Simulation summary

With DFT (PBEsol), we obtain for Sb on Ge's site next to interstitial H in diamond-cubic Ge (Fd-3m) (at the measured lattice, charge 0, C3v symmetry) (remark: the cell may be too small) a bond length H-Ge (at the defect, 64-site cell, one k-point) of 1.625 Å.